{"compound": "monoclinic CuBS2", "space_group": "P21/c", "system": "hydrogen in an interstitial position", "method": "r2SCAN+rVV10, against HSE06's band edges", "deepest defect energy level (above the VBM or below the CBM, whichever is closer) [eV]": 0.52, "donor ionization energy [eV]": 1.24, "acceptor level above the VBM [eV]": 0.52}
{"compound": "tetragonal GeSi8C9", "space_group": "I-4m2", "system": "hydrogen in an interstitial position", "method": "r2SCAN+rVV10, against HSE06's band edges", "deepest defect energy level (above the VBM or below the CBM, whichever is closer) [eV]": 0.48, "donor ionization energy [eV]": 0.48, "acceptor level above the VBM [eV]": 1.79}
{"compound": "Bi7As9O24", "space_group": "P1", "system": "Ge on As's site", "method": "r2SCAN+rVV10, against HSE06's band edges", "deepest defect energy level (above the VBM or below the CBM, whichever is closer) [eV]": 1.55, "donor ionization energy [eV]": 2.27, "acceptor level above the VBM [eV]": 1.55}
{"compound": "tetragonal MgCd4S5", "space_group": "I-4", "system": "phosphorus atom occupying a sulfur lattice site", "method": "r2SCAN+rVV10, against HSE06's band edges", "deepest defect energy level (above the VBM or below the CBM, whichever is closer) [eV]": 1.13, "acceptor level above the VBM [eV]": 1.13, "classical capture barrier [eV]": 0.64, "acceptor-related photoluminescence band maximum ħω_max [eV]": 1.03}
{"compound": "monoclinic C4N5S3", "space_group": "P21/c", "system": "hydrogen in an interstitial position", "method": "r2SCAN+rVV10, against HSE06's band edges", "deepest defect energy level (above the VBM or below the CBM, whichever is closer) [eV]": 0.13, "donor ionization energy [eV]": 0.13, "defect formation energy of interstitial hydrogen in the +1 charge state for EF at the top of the valence band [eV]": -0.06}
{"compound": "tetragonal Hg2SnSiP4", "space_group": "I-4", "system": "sodium atom occupying a mercury lattice site", "method": "a hydrogen-like model (on r2SCAN's band mass)", "remark": "a hydrogen-like estimate", "deepest defect energy level (above the VBM or below the CBM, whichever is closer) [eV]": 0.02, "EA − EV of the dopant [eV]": 0.02}
{"compound": "tetragonal Sm2Zr2O5SeS", "space_group": "P4/nmm", "system": "nitrogen atom occupying an oxygen lattice site", "method": "a hydrogen-like model (on r2SCAN's band mass)", "remark": "a hydrogen-like estimate; 4f levels left out", "deepest defect energy level (above the VBM or below the CBM, whichever is closer) [eV]": 0.04, "EA − EV of the dopant [eV]": 0.04}
{"compound": "protoenstatite (magnesium metasilicate)", "system": "nitrogen atom occupying an oxygen lattice site", "method": "r2SCAN, against HSE06's band edges", "deepest defect energy level (above the VBM or below the CBM, whichever is closer) [eV]": 2.73, "defect emission peak energy [eV]": 2.54, "classical capture barrier [eV]": 1.19}
{"compound": "orthorhombic Be4Se3S", "space_group": "Pmn21", "system": "arsenic atom occupying a selenium lattice site", "method": "r2SCAN, against HSE06's band edges", "deepest defect energy level (above the VBM or below the CBM, whichever is closer) [eV]": 1.15, "acceptor level above the VBM [eV]": 1.15, "classical capture barrier [eV]": 3.93, "acceptor-related photoluminescence band maximum ħω_max [eV]": 2.61}
{"compound": "MgP2", "space_group": "Pna21", "system": "Na on Mg's site", "method": "r2SCAN, against HSE06's band edges", "deepest defect energy level (above the VBM or below the CBM, whichever is closer) [eV]": 0.33, "EA − EV of the dopant [eV]": 0.33}
{"compound": "triclinic Ba3SrC6", "space_group": "P-1", "system": "nitrogen atom occupying a carbon lattice site", "method": "a hydrogen-like model (on r2SCAN+rVV10's band mass)", "remark": "a hydrogen-like estimate", "deepest defect energy level (above the VBM or below the CBM, whichever is closer) [eV]": 0.02, "donor transition level of the dopant below the conduction-band minimum [eV]": 0.02}
{"compound": "sphalerite (zinc monosulfide)", "system": "antimony atom occupying a sulfur lattice site", "method": "r2SCAN, against HSE06's band edges", "deepest defect energy level (above the VBM or below the CBM, whichever is closer) [eV]": 1.64, "ionisation energy EA of the antimony acceptor measured from the valence-band edge [eV]": 1.64}
{"compound": "monoclinic Cu2GeO3", "space_group": "Cc", "system": "nitrogen atom occupying an oxygen lattice site", "method": "r2SCAN, against HSE06's band edges", "deepest defect energy level (above the VBM or below the CBM, whichever is closer) [eV]": 0.24, "EA − EV of the dopant [eV]": 1.31}
{"compound": "monoclinic K3NaZn12O14", "space_group": "Pm", "system": "lithium atom occupying a zinc lattice site", "method": "r2SCAN+rVV10, against HSE06's band edges", "deepest defect energy level (above the VBM or below the CBM, whichever is closer) [eV]": 0.56, "acceptor level above the VBM [eV]": 0.56}
{"compound": "monoclinic Bi14O16(SO2)(SO4)4", "space_group": "C2", "system": "hydrogen in an interstitial position", "method": "r2SCAN+rVV10, against HSE06's band edges", "deepest defect energy level (above the VBM or below the CBM, whichever is closer) [eV]": 0.65, "acceptor level above the VBM [eV]": 0.65, "defect formation energy of interstitial hydrogen in the +1 charge state for EF at the top of the valence band [eV]": 0.30}
{"compound": "triclinic In3AsSe6", "space_group": "P-1", "system": "nitrogen atom occupying a selenium lattice site", "method": "r2SCAN+rVV10, against HSE06's band edges", "deepest defect energy level (above the VBM or below the CBM, whichever is closer) [eV]": 0.28, "N acceptor level above the valence band maximum [eV]": 0.28}